Computed values

polar orthorhombic (Pca21) Hf0.5Zr0.5O2 with Al on 6.25% of the cation sites and compensating vacancies on 1.56% of the O sites, clamped to the polar phase's (001) plane at 0% biaxial strain, in its own lowest orientation, one quasi-random Hf15Zr15Al2O63 cell by r2SCAN+rVV10 => volume/cation 33.21 Å^3, mean biaxial stress (tension positive) 0.0 GPa
amorphous InGaZnO₄ with a low mass density of 5.24 g cm⁻³, H atom (neighbours Ga at 1.60 Å (which has 3 O), Zn at 1.93 Å (3 O); nearest O at 2.69 and 2.72 Å) at an O vacancy holding two H (charge +1; as two H on metals; the missing O was bonded to 2 Ga and 2 Zn; nearest metals Ga at 1.8 Å, Zn at 2.1 Å, Ga at 2.7 Å, Zn at 3.0 Å and Zn at 3.6 Å) by r2SCAN (remark: a learned potential made the glass; the structure isn't a minimum in HSE06; this form is never the stable one in HSE06) => s-like net spin within the atom's PAW radius 0.002 electrons
H₂S adsorbed on the clean Cu(110) surface, adsorbed as the whole molecule, 0.93 per square nanometre by rev-vdW-DF2 (remark: the same calculation in r2SCAN+rVV10 missed its lab check) => adsorption energy E_ads (negative = exothermic) -0.64 eV
zinc-blende gallium antimonide [F4̄3m], Sn_Ga defect, q = +1, defect density 1×10²⁰ cm⁻³, without phonon-carrier scattering by PBEsol (partly with r2SCAN force constants) + T-matrix and Boltzmann transport (remark: the same calculation in r2SCAN missed its lab check on dopants that give free carriers; the defect's scattering is probably a little low; the host's gap nearly or wholly closes in this functional) => relative lowering of the 300 K lattice thermal conductivity 21 %, 1/κ_defective − 1/κ_pristine at 300 K 9.0 m K/kW
HfZrO4 [Pc], Ge on Hf's site, an ordered alloy, in its lowest form at each charge by DD-r2SCAN (remark: not checked against measurements) => (2-/0) level relative to the valence band maximum 4.41 eV, pressure derivative of the (0/-2) level position above the valence-band maximum 35 meV/GPa, rate of change with pressure of E_C − E_T for the (0/-2) level -21 meV/GPa
Al self-diffusion along the coherent interface of Al(111) with Ti-terminated TiN(111), coincidence-site match of 1:1 surface cells, θ = 0°, TiN strain -5.6%, -5.6% by r2SCAN (remark: this method missed its lab check; an idealized interface; may depend on the cell's width) => SIA formation energy of Al 3.46 eV
amorphous SiC:H with a hydrogen content of 42 at.% (simulation cell Si₄₀C₄₄H₆₀), reaction Si-H + HCl → Si-Cl + H2 of one molecule with one Si-H bond, evaluated at one typical 1.48 Å bond, with the attacked Si centre forming one Si–H bond (1.48 Å) and three Si–C bonds (1.85, 1.87, 1.89 Å), and the displaced H linked to 1 Si by r2SCAN on r2SCAN+rVV10 geometries (remark: not checked against measurements; the glass is a bond-switching model) => energy of the unreacted molecule adjacent to the bond vs. the isolated molecule and guest-free glass 0.34 eV
gas-phase dissociation Zr(NHMe)(OMe)3⁺ → Zr(NHMe)(OMe)2 + OCH3⁺ (rearranged) by ωB97M-V//ωB97X-D3(BJ) (remark: not checked against measurements) => dissociation energy at 0 K 4.47 eV